With PBEsol, we obtain for ordered AlP<sub>0.25</sub>As<sub>0.25</sub>Sb<sub>0.5</sub> [P3m1, #156] a computed minimum direct band gap of 0.288 eV.
Calculations on TiVMnNi [P4mm, #99] with PBE yield a computed E<sub>g</sub> of 0.00 eV.